Within mBEEF, MnZn12 (space group Im-3) is found to have a total magnetic moment per atom of 0.3 Bohr magnetons per atom.
Within DFT-HSE06, Th3P4-type U3Sb4 is found to have a total magnetic moment per atom of 1.1 Bohr magnetons per atom. Experiment gives it a saturation moment per atom of 0.686 μB (Th3P4 type).
Within HISS, Ba2MnP2O8 (space group C2/m) (-1.6% biaxial strain in the (001) plane) is found to have a total magnetic moment per atom of 0.4 Bohr magnetons per atom.
Within HISS, hexagonal NpAlGa (space group P6/mmm, No. 191) (P6/mmm ordering, 20% unlike pairs) is found to have a total magnetic moment per atom of 1.4 Bohr magnetons per atom.
Within optPBE-vdW, rhombohedral Hf2Mn3Fe (space group R-3m, No. 166) is found to have a total magnetic moment per atom of 0.6 Bohr magnetons per atom.
rhombohedral CsOsBr6 (space group R-3m, No. 166) (4 GPa) was studied in DFT-r2SCAN, where its total magnetic moment per atom equals 0.4 Bohr magnetons per atom.
LiFeI4 (space group P2/m) (spins alternating (010) planes) was studied in HSE03, where its total magnetic moment per atom equals 0.0 Bohr magnetons per atom.
tetragonal TiMnIrRu (space group P42/mmc, No. 131) was studied in optB86b-vdW, where its total magnetic moment per atom equals 1.0 Bohr magnetons per atom.
rhombohedral MnAl2TiO6 (space group R3, No. 146) (+1% (0001) biaxial strain) was studied in r2SCAN+rVV10 (remark: not the ground state), where its total magnetic moment per atom equals 0.5 Bohr magnetons per atom.
tetragonal Li2BaCrO4 (space group I-42m, No. 121) (using the Li2SrCrO4 cell parameters) was studied in AM05+U, where its total magnetic moment per atom equals 0.2 Bohr magnetons per atom.
monoclinic PbLaFeSnO6 (space group Pc, No. 7) was studied in DFT-r2SCAN (remark: not the ground state), where its total magnetic moment per atom equals 0.5 Bohr magnetons per atom.
Within MN15-L, tetragonal Ca2NiO3Br (space group P4/nmm, No. 129) is found to have a total magnetic moment per atom of 0.1 Bohr magnetons per atom.